crystal  symmetry  method  atomic volume [Å³/atom]
VTa2TiC3  R3m, rhombohedral  SevenNet-0 (machine-learned potential)  11.8
Zn4VTi  P4/mmm, tetragonal  HSEsol+SOC  13.9
scandium sesquiselenide  R-3m, rhombohedral  r2SCAN+D3(BJ)  24.0
La2InGe3Al4  Amm2, orthorhombic  MACE-MPA-0 (machine-learned potential)  22.1